Formula & Case & Functional & Remark & Result \\
\hline
the aqueous cleavage of the Si-O bond of SiF3-OSi(OH)3 (a cluster model of SiO2) by H3PO4 & 1 further explicit water, etchant at 1 mol/L, an alternative to the lowest path found, associative path & LC-ωPBE-D3(BJ)/SMD//B3LYP-D4 & this method missed its lab check; rough, as a constrained structure stands in for a saddle & Δ‡G at 25 °C (greatest increase from the reactants or any preceding local minimum) 52.4 kJ/mol \\
Si–N bond cleavage in Si(NHSiH$_{3}$)(NH$_{2}$)$_{2}$-NH$_{2}$ (a silicon nitride cluster model) by HF$_{2}$⁻ with NH$_{4}$⁺ in aqueous solution & 3 further explicit waters, etchant at 1 mol/L, its parts already together, an alternative to the lowest path found, associative path & ωB97M-V/SMD//B3LYP-D4 & this method missed its lab check; ωB97M-V's Si-N barriers are far below those from measured etch rates & Δ‡G at 25 °C (greatest increase from the reactants or any preceding local minimum) 25.2 kJ/mol \\
aqueous hydrolysis of the silicon model compound SiH$_{2}$(SiH$_{3}$)-SiH$_{3}$ at the Si-Si bond & 4 further explicit waters, in pure water, an alternative to the lowest path found, direct path with no adduct & PBE0-D3(BJ)/SMD//B3LYP-D4 & this method missed its lab check & Δ‡G at 25 °C (greatest increase from the reactants or any preceding local minimum) 122.7 kJ/mol \\
the aqueous cleavage of the Si-Si bond of SiH(OH)-SiH2 in the ring SiH(OH)(SiH2)5 (a cluster model of amorphous silicon) by F⁻ & 3 further explicit waters, etchant at 1 mol/L, associative path & r²SCAN-D4/SMD//B3LYP-D4 & this method missed its lab check; rough, as its top isn't a saddle & Δ‡G at 25 °C (greatest increase from the reactants or any preceding local minimum) 45.0 kJ/mol; log10 of the reaction rate per bond in 1/s from the Eyring equation at 25 °C with 1 M etchant 4.9 \\
the aqueous cleavage of the Si-Si bond of SiH(SiH3)F-SiH3 (a cluster model of silicon) by NH2O⁻ & 3 further explicit waters, etchant at 1 mol/L, an alternative to the lowest path found, associative path & r²SCAN-D4/SMD//B3LYP-D4 & this method missed its lab check; rough, as a constrained structure stands in for a saddle & Δ‡G at 25 °C (greatest increase from the reactants or any preceding local minimum) 55.4 kJ/mol \\
Si-H bond oxidation by H$_{2}$O$_{2}$ in aqueous solution, Si(NH$_{2}$)$_{3}$-H cluster model of hydrogen-rich nitride or polysilazane & 3 further explicit waters, etchant at 1 mol/L, an alternative to the lowest path found, multistep oxidation & DLPNO-CCSD(T)/CBS//B3LYP-D4 plus ωB97M-V/SMD solvation & this method missed its lab check; the vibrations don't confirm a saddle & Δ‡G at 25 °C (greatest increase from the reactants or any preceding local minimum) 80.3 kJ/mol \\
Si–Si bond cleavage in the silicon cluster model SiF$_{3}$-SiF$_{3}$ by HF$_{2}$⁻ in aqueous solution & 3 further explicit waters, etchant at 1 mol/L, associative path & LC-ωPBE-D3(BJ)/SMD//B3LYP-D4 & this method missed its lab check & Δ‡G at 25 °C (greatest increase from the reactants or any preceding local minimum) 57.5 kJ/mol; log10 of the reaction rate per bond in 1/s from the Eyring equation at 25 °C with 1 M etchant 2.7 \\
Si(NH$_{2}$)(OH)$_{2}$-NH$_{2}$ + H$_{3}$O⁺ acid hydrolysis reaction in water (Si–N cleavage, silicon nitride cluster model) & 3 further explicit waters, etchant at 1 mol/L, a second alternative to the lowest path found, associative path & DLPNO-CCSD(T)/CBS//B3LYP-D4 plus ωB97M-V/SMD solvation & this method missed its lab check; ωB97M-V's Si-N barriers are far below those from measured etch rates & Δ‡G at 25 °C (greatest increase from the reactants or any preceding local minimum) 32.9 kJ/mol \\
HF$_{2}$⁻/NH$_{4}$⁺ etching of the Si-H bond of the SiH$_{2}$(GeH$_{3}$)-H cluster (model for SiGe) in water & 3 further explicit waters, etchant at 1 mol/L, its parts already together, associative path & ωB97M-V/C-PCM//B3LYP-D4 & this method missed its lab check & Δ‡G at 25 °C (greatest increase from the reactants or any preceding local minimum) 79.9 kJ/mol; log10 of the pseudo-first-order Eyring rate constant per bond in s⁻¹ at 25 °C and 1 mol/L preassociated etchant -1.2 \\
cleavage of the Cd–S bond by HCl in water for the Cd(OH)(H$_{2}$O)$_{2}$-SH cluster model of CdS & 3 further explicit waters, etchant at 1 mol/L, its parts already together, a path on which the metal first binds the new group & PBE0-D3(BJ)/SMD//B3LYP-D4 & this method missed its lab check; the metal has fewer neighbors than in many solids, so may react far more easily than its film; the metal may hold too few waters; ωB97M-V's barriers on metals are below measured ones & Δ‡G at 25 °C (greatest increase from the reactants or any preceding local minimum) 67.4 kJ/mol; log10 of the pseudo-first-order Eyring rate constant per bond in s⁻¹ at 25 °C and 1 mol/L preassociated etchant 1.0 \\
the aqueous cleavage of the Ta-O bond of TaO(OH)2-OTaO(OH)2 (a cluster model of Ta2O5) by H3PO4 & 1 further explicit water, etchant at 1 mol/L, an alternative to the lowest path found, a path on which the metal first binds the new group & ωB97M-V/SMD//B3LYP-D4 & this method missed its lab check; the metal has fewer neighbors than in many solids, so may react far more easily than its film; the metal may hold too few waters; ωB97M-V's barriers on metals are below measured ones; forms with a further bridge, which can be much lower, were left out & Δ‡G at 25 °C (greatest increase from the reactants or any preceding local minimum) 68.3 kJ/mol \\
neutral aqueous hydrolysis of Ti(OH)F$_{2}$–OTi(OH)$_{3}$ (a cluster mimicking TiO$_{2}$) at the Ti–O bond & 3 further explicit waters, in pure water, hydrolysis & PBE0-D3(BJ)/SMD//B3LYP-D4 & this method missed its lab check; the metal has fewer neighbors than in many solids, so may react far more easily than its film; the metal may hold too few waters; ωB97M-V's barriers on metals are below measured ones; forms with a further bridge, which can be much lower, were left out & Δ‡G at 25 °C (greatest increase from the reactants or any preceding local minimum) 31.2 kJ/mol; log10(k$_{Eyring}$/s⁻¹) per bond at 25 °C in pure water 7.3 \\
Si–Ge bond-breaking reaction in the etching of SiGe by aqueous HF$_{2}$⁻ with NH$_{4}$⁺, modeled by the SiH$_{2}$(OH)-GeH$_{3}$ cluster & 3 further explicit waters, etchant at 1 mol/L, its parts already together, associative path & ωB97M-V/C-PCM//B3LYP-D4 & this method missed its lab check; ωB97M-V's barriers for Ge and SiGe are far above those from measured etch rates & Δ‡G at 25 °C (greatest increase from the reactants or any preceding local minimum) 65.3 kJ/mol; log10 of the pseudo-first-order Eyring rate constant per bond in s⁻¹ at 25 °C and 1 mol/L preassociated etchant 1.4 \\
the aqueous cleavage of the Ga-O bond of [Ga(OH)3-OSi(OH)3]⁻ (a cluster model of a silicate of Ga) by HF2⁻ & 3 further explicit waters, etchant at 1 mol/L, a path on which the metal first binds the new group & LC-ωPBE-D3(BJ)/SMD//B3LYP-D4 & this method missed its lab check; continuum solvation is poor at so high a charge; the metal has fewer neighbors than in many solids, so may react far more easily than its film; the metal may hold too few waters; ωB97M-V's barriers on metals are below measured ones; forms with a further bridge, which can be much lower, were left out & Δ‡G at 25 °C (greatest increase from the reactants or any preceding local minimum) 37.5 kJ/mol; log10 of the reaction rate per bond in 1/s from the Eyring equation at 25 °C with 1 M etchant 6.2 \\
aqueous-phase OH⁻ attack cleaving the B–O linkage of a B(OH)$_{2}$-OSi(OH)$_{3}$ cluster representing borosilicate glass & 6 further explicit waters, etchant at 1 mol/L, associative path & ωB97M-V/C-PCM//B3LYP-D4 & this method missed its lab check & Δ‡G at 25 °C (greatest increase from the reactants or any preceding local minimum) 43.2 kJ/mol; log10 of the reaction rate per bond in 1/s from the Eyring equation at 25 °C with 1 M etchant 5.2 \\
aqueous cleavage of the Si-O bond of Si(OSiH3)2(CH3)-OSiH3 (a cluster model of a low-k organosilicate) by water (helped by acetic acid) & 3 further explicit waters, etchant at 1 mol/L, associative path & ωB97M-V/C-PCM//B3LYP-D4 & this method missed its lab check & Δ‡G at 25 °C (greatest increase from the reactants or any preceding local minimum) 97.9 kJ/mol; log10 of the reaction rate per bond in 1/s from the Eyring equation at 25 °C with 1 M etchant -4.4 \\
the aqueous cleavage of the Si-O bond of Si(CH2CH2CF3)(CH3)2-OSiH3 (a cluster model of a silylated oxide or low-k film) by OH⁻ & 3 further explicit waters, etchant at 1 mol/L, associative path & ωB97M-V/C-PCM//B3LYP-D4 & this method missed its lab check & Δ‡G at 25 °C (greatest increase from the reactants or any preceding local minimum) 68.3 kJ/mol; log10 of the reaction rate per bond in 1/s from the Eyring equation at 25 °C with 1 M etchant 0.8 \\
Si–N bond cleavage in SiF$_{3}$-NHSiH$_{3}$ (a silicon nitride cluster model) by HF$_{2}$⁻ with NH$_{4}$⁺ in aqueous solution & 3 further explicit waters, etchant at 1 mol/L, its parts already together, an alternative to the lowest path found, associative path & ωB97M-V/SMD//B3LYP-D4 & this method missed its lab check; rough, as a constrained structure stands in for a saddle; the vibrations don't confirm a saddle; ωB97M-V's Si-N barriers are far below those from measured etch rates & Δ‡G at 25 °C (greatest increase from the reactants or any preceding local minimum) 34.1 kJ/mol \\
the aqueous cleavage of the Ga-O bond of Ga(OH)2(H2O)-OGa(OH)2(H2O) (a cluster model of Ga2O3) by H2SO4 & 3 further explicit waters, etchant at 1 mol/L, its parts already together, a path on which the metal first binds the new group & LC-ωPBE-D3(BJ)/SMD//B3LYP-D4 & this method missed its lab check; the metal has fewer neighbors than in many solids, so may react far more easily than its film; the metal may hold too few waters; ωB97M-V's barriers on metals are below measured ones; forms with a further bridge, which can be much lower, were left out & Δ‡G at 25 °C (greatest increase from the reactants or any preceding local minimum) 52.2 kJ/mol; log10 of the pseudo-first-order Eyring rate constant per bond in s⁻¹ at 25 °C and 1 mol/L preassociated etchant 3.6 \\
aqueous-phase H$_{2}$O$_{2}$ oxidation of the Si-Si bond in a SiF$_{3}$-Si(SiH$_{3}$)$_{2}$GeH$_{3}$ cluster representing SiGe & 3 further explicit waters, etchant at 1 mol/L, multistep oxidation & ωB97M-V/C-PCM//B3LYP-D4 & this method missed its lab check & Δ‡G at 25 °C (greatest increase from the reactants or any preceding local minimum) 69.1 kJ/mol; log10 of the reaction rate per bond in 1/s from the Eyring equation at 25 °C with 1 M etchant 0.7 \\
splitting in aqueous solution, by the F⁻ anion with the NH$_{4}$⁺ cation, of the Si–N bond in the Si(NHSiH$_{3}$)$_{2}$(NH$_{2}$)-NHSiH$_{3}$ cluster used to model silicon nitride & 3 further explicit waters, etchant at 1 mol/L, its parts already together, associative path & LC-ωPBE-D3(BJ)/SMD//B3LYP-D4 & this method missed its lab check; probably overstates the barrier, as another protonated group would leave first; ωB97M-V's Si-N barriers are far below those from measured etch rates & Δ‡G at 25 °C (greatest increase from the reactants or any preceding local minimum) 54.0 kJ/mol; log10 of the pseudo-first-order Eyring rate constant per bond in s⁻¹ at 25 °C and 1 mol/L preassociated etchant 3.3 \\
aqueous cleavage of the Si-Ge bond of SiH-Ge at a corner of a ten-atom cage cut from silicon and capped with H, as on a (111) face, with Si elsewhere (a cluster model of SiGe) by F⁻ & 3 further explicit waters, etchant at 1 mol/L, associative path & ωB97M-V/C-PCM//B3LYP-D4 & this method missed its lab check; ωB97M-V's barriers for Ge and SiGe are far above those from measured etch rates & Δ‡G at 25 °C (greatest increase from the reactants or any preceding local minimum) 86.8 kJ/mol; log10 of the reaction rate per bond in 1/s from the Eyring equation at 25 °C with 1 M etchant -2.4 \\
breaking of the Ge–O bond of cluster Ge(GeH$_{3}$)$_{2}$(OH)–OGeH$_{3}$ (model of the native oxide on germanium) by OH⁻ ions in water & 3 further explicit waters, etchant at 1 mol/L, associative path & ωB97M-V/C-PCM//B3LYP-D4 & this method missed its lab check & Δ‡G at 25 °C (greatest increase from the reactants or any preceding local minimum) 33.3 kJ/mol; log10 of the reaction rate per bond in 1/s from the Eyring equation at 25 °C with 1 M etchant 7.0 \\
aqueous cleavage of the Si-H bond of Si(OSiH3)(SiH3)2-H (a cluster model of silicon's native oxide) by F⁻ with NH4⁺ & 3 further explicit waters, etchant at 1 mol/L, its parts already together, associative path & r²SCAN-D4/SMD//B3LYP-D4 & this method missed its lab check & Δ‡G at 25 °C (greatest increase from the reactants or any preceding local minimum) 59.8 kJ/mol; log10 of the pseudo-first-order Eyring rate constant per bond in s⁻¹ at 25 °C and 1 mol/L preassociated etchant 2.3 \\
Ta–O bond-breaking step in the wet etching of Ta$_{2}$O$_{5}$ (modeled by the TaO(OH)$_{2}$-OTaO(OH)$_{2}$ cluster) by CH3COOH(aq) & 3 further explicit waters, etchant at 1 mol/L, a path on which the metal first binds the new group & LC-ωPBE-D3(BJ)/SMD//B3LYP-D4 & this method missed its lab check; the metal has fewer neighbors than in many solids, so may react far more easily than its film; the metal may hold too few waters; ωB97M-V's barriers on metals are below measured ones; forms with a further bridge, which can be much lower, were left out & Δ‡G at 25 °C (greatest increase from the reactants or any preceding local minimum) 54.5 kJ/mol; log10 of the reaction rate per bond in 1/s from the Eyring equation at 25 °C with 1 M etchant 3.2 \\
the aqueous cleavage of the Si-O bond of Si(OH)F2-OSiH3 (a cluster model of SiO2) by H3PO4 & 2 further explicit waters, etchant at 1 mol/L, associative path & ωB97M-V/SMD//B3LYP-D4 & this method missed its lab check & Δ‡G at 25 °C (greatest increase from the reactants or any preceding local minimum) 46.7 kJ/mol; log10 of the reaction rate per bond in 1/s from the Eyring equation at 25 °C with 1 M etchant 4.6; log_10 of the second-order transition-state theory rate constant per bond in M⁻¹ s⁻¹ (25 °C, dilute limit) 4.6 \\
oxidation of the Si–Ge bond in the SiGe cluster model SiH$_{2}$(OH)-GeH$_{3}$ by ClO⁻ in water & 3 further explicit waters, etchant at 1 mol/L, an alternative to the lowest path found, multistep oxidation & LC-ωPBE-D3(BJ)/SMD//B3LYP-D4 & this method missed its lab check; only the oxidant's O transfer was searched, and its Cl transfer may be much faster; ωB97M-V's barriers for Ge and SiGe are far above those from measured etch rates & Δ‡G at 25 °C (greatest increase from the reactants or any preceding local minimum) 63.8 kJ/mol \\
aqueous cleavage of the Ge-Ge bond of GeH2-Ge on an edge of a ten-atom cage cut from germanium and capped with H, as on a (100) face (a cluster model of germanium) by water & 3 further explicit waters, in pure water, direct path with no adduct & PBE0-D3(BJ)/SMD//B3LYP-D4 & this method missed its lab check; rough, as its top isn't a saddle; ωB97M-V's barriers for Ge and SiGe are far above those from measured etch rates & Δ‡G at 25 °C (greatest increase from the reactants or any preceding local minimum) 165.2 kJ/mol; log10(k$_{Eyring}$/s⁻¹) per bond at 25 °C in pure water -16.1 \\
GeH(SiH$_{3}$)(OH)–SiH$_{3}$ + H2O (aqueous Ge–Si cleavage assisted by H$_{3}$PO$_{4}$, SiGe cluster model) & 3 further explicit waters, etchant at 1 mol/L, direct path with no adduct & PBE0-D3(BJ)/SMD//B3LYP-D4 & this method missed its lab check; ωB97M-V's barriers for Ge and SiGe are far above those from measured etch rates & Δ‡G at 25 °C (greatest increase from the reactants or any preceding local minimum) 161.7 kJ/mol; log10 of the reaction rate per bond in 1/s from the Eyring equation at 25 °C with 1 M etchant -15.5 \\
the aqueous cleavage of the In-As bond of In(OH)2(H2O)-AsH2 (a cluster model of InAs) by OH⁻ & 2 further explicit waters, etchant at 1 mol/L, an alternative to the lowest path found, hydrolysis & ωB97M-V/SMD//B3LYP-D4 & this method missed its lab check; a structure keeps a stray imaginary mode; the vibrations don't confirm a saddle; the metal has fewer neighbors than in many solids, so may react far more easily than its film; the metal may hold too few waters; ωB97M-V's barriers on metals are below measured ones & Δ‡G at 25 °C (greatest increase from the reactants or any preceding local minimum) 132.5 kJ/mol \\
HO$_{2}$⁻ oxidation of the Si-Si bond in SiF$_{3}$-Si(SiH$_{3}$)(GeH$_{3}$)$_{2}$, a cluster model of SiGe, in water & 3 further explicit waters, etchant at 1 mol/L, an alternative to the lowest path found, multistep oxidation & ωB97M-V/C-PCM//B3LYP-D4 & this method missed its lab check; rough, as a constrained structure stands in for a saddle & Δ‡G at 25 °C (greatest increase from the reactants or any preceding local minimum) 56.4 kJ/mol \\
the aqueous cleavage of the Si-O bond of Si(OH)2F-OSiH3 (a cluster model of SiO2) by H3PO4 & 4 further explicit waters, etchant at 1 mol/L, associative path & LC-ωPBE-D3(BJ)/SMD//B3LYP-D4 & this method missed its lab check & Δ‡G at 25 °C (greatest increase from the reactants or any preceding local minimum) 61.5 kJ/mol; log10 of the reaction rate per bond in 1/s from the Eyring equation at 25 °C with 1 M etchant 2.0 \\